DFT results

ordered Ta0.25Nb0.75Cr2 [P3m1, trigonal] by MACE-MPA-0 (machine-learned potential) => volume 14.1 Å3/atom
Sn3SiC4 [P-43m] by PBE => empirically estimated Vickers hardness 15.15 GPa, polycrystalline longitudinal sound velocity 6.742 km s⁻¹, speed of sound (shear waves, polycrystal) 4.053 km s⁻¹, Debye temperature ΘD from the average sound velocity 545.0 K